Computed values

| crystal | symmetry | system | method | remark | result |
|---|---|---|---|---|---|
| Ra2CuPoO6 | Fm-3m, No. 225 | neutral Cu monovacancy, vs. pure elements, 40 atoms/cell | HSE06 | doubtful: it includes the strain energy of another functional's geometry | formation energy E_f 2.99 eV |
| HfTiN2 | I41/amd | neutral Hf vacancy, 32-atom cell | WC | - | density of states within about 0.4 eV of the Fermi energy 0.374 states/eV per atom |
| Ga4Se3Te3(010) surface | Cm, No. 8 | d_slab = 6.1 Å | HSE06 | - | ionization potential 6.05 eV |
| baddeleyite-type TaNO | - | Ru-on-Ta substitution, 1/8 substitution | PBEsol | - | net spin magnetization integrated over the cell 1 Bohr magnetons; largest atomic spin magnetic moment 0.612 Bohr magnetons |
| titanium (Ti) | R-3m, No. 166 | (11-20)-oriented surface, d_slab = 4.3 Å | PBEsol | - | density of states within about 0.2 eV of the Fermi energy 1.752 states/eV per atom |
| cadmium zinc telluride (CdZn3Te4) | P-4m2, No. 115 | neutral Zn-on-Cd antisite defect, vs. pure elements, 32 atoms/cell | r²SCAN | - | formation energy E_f -0.01 eV |
| Pb2Sn2S3Se | P4mm | - | r²SCAN | doubtful: the gap is so narrow that the bands may be inverted | conduction-band effective mass 0.23 m0 |
| Zr3MoRh2 | P-3m1 | - | vdW-DF-cx | - | density of states within about 0.4 eV of the Fermi energy 0.604 states/eV per atom |
| cadmium mercury telluride (Cd2HgTe3) | Cc, No. 9 | (010)-oriented surface, d_slab = 13.8 Å | PBEsol | - | ionization potential 5.13 eV |
| cesium sodium scandium hydride (Cs2NaScH6) | Fm-3m, No. 225 | (110)-oriented surface, d_slab = 9.4 Å | HLE17 | - | theoretical lowest direct bandgap 3.309 eV |
| ruthenium silver fluoride (RuAgF6) | R-3, No. 148 | neutral Ag interstitial, vs. pure elements, 32 atoms/cell | r²SCAN | - | formation energy E_f 0.36 eV |
| manganese chromium fluoride (MnCrF5) | C2/c, No. 15 | - | PBEsol | - | theoretical largest spacing between adjacent energy levels near the Fermi level 0.834 eV; theoretical occupied-unoccupied gap 0.834 eV |